- CoZnMgF6 (P-31c, trigonal), (10-12) surface, terminated by 2 F, with 2 F and ZnCo beneath, from the bulk band edges: r2SCAN+U CBM depth below vacuum 3.67 eV
- monoclinic zinc diarsenide, (001) surface, terminated by 2 As, with ZnAs beneath, from the bulk band edges: DFT-r2SCAN CBM depth below vacuum 4.57 eV
- AuCdCsS2 (Cmme, orthorhombic), (111) surface, terminated by half a plane of Au, with Cs beneath, from the bulk band edges: DFT-HSE06 CBM depth below vacuum 1.58 eV
- triclinic copper tungstate (P-1, triclinic), (101) surface, O-terminated, with O beneath, from the bulk band edges: DFT-HSE06 CBM depth below vacuum 5.85 eV
- LuV2O6 (P-1), (011) surface, ending in O over O, O and V, from the bulk band edges: r2SCAN+U CBM depth below vacuum 4.87 eV
- Cu10Hg3Zn2Sn5S20 (C2), (20-1) surface, ending in CuS (out of CuS2) over Sn, CuS2 and Hg, from the bulk band edges: DFT-HSE06 CBM depth below vacuum 4.87 eV
- trigonal antimony triiodide, (10-14) surface, terminated by half a plane of I, with SbI2 beneath, from the bulk band edges: DFT-HSE06 CBM depth below vacuum 3.75 eV
- double perovskite Ca2NaIO6, (011) surface, terminated by half a plane of Na, with O beneath, from the bulk band edges: DFT-HSE06 CBM depth below vacuum 1.22 eV